First-principles data

According to PBEsol, trigonal MgTiCu2Ga2 (P-3m1) has a single-crystal elastic constant C33 of 129.7 GPa, a single-crystal elastic constant C44 of 40.48 GPa, a free-carrier plasma energy averaged over all directions of 4.662 eV, an in-plane Drude plasma frequency of 4.551 eV, a Drude plasma energy ħω_p along the c axis of 4.877 eV and a ⟨ρλ⟩ (orientational average) of 13.83 10⁻¹⁶ Ω m².